First-principles data

| Compound | Space group | Functional | Result |
|---|---|---|---|
| MgAuZn2 | P6_3mc, hexagonal | PBEsol | density 8.74 g/cm³; energy above competing phases -13 meV/atom; states at Fermi level 0.23 per eV per atom |
| ScPd3Sn | Cmcm | r2SCAN | density 9.49 g/cm³; energy above competing phases 4 meV/atom; cohesive energy 4.72 eV/atom; states at Fermi level 0.42 per eV per atom |
| La2Ni4CuGe3 | P-4m2, tetragonal | r2SCAN | density 7.84 g/cm³; energy above competing phases 3 meV/atom; cohesive energy 4.79 eV/atom; states at Fermi level 0.67 per eV per atom |
| TiNb4In | Cmmm | r2SCAN | density 8.11 g/cm³; energy above competing phases 1 meV/atom; cohesive energy 5.56 eV/atom; states at Fermi level 0.74 per eV per atom |
| Ba8Sr8Ca7MgMo8O48 | F-43m | r2SCAN | density 5.32 g/cm³; energy above competing phases 39 meV/atom; cohesive energy 5.74 eV/atom |
| ordered Sr0.25Ca0.75O | Pm-3m, cubic | r2SCAN | density 3.83 g/cm³; energy above competing phases 45 meV/atom; cohesive energy 5.54 eV/atom |
| Ta4Ru | I4/m, tetragonal | r2SCAN | density 16.10 g/cm³; energy above competing phases 8 meV/atom; cohesive energy 7.88 eV/atom; states at Fermi level 0.57 per eV per atom |
| RuIrO4 | Cmmm, orthorhombic | r2SCAN | density 9.39 g/cm³; energy above competing phases -4 meV/atom; cohesive energy 5.21 eV/atom; states at Fermi level 0.35 per eV per atom |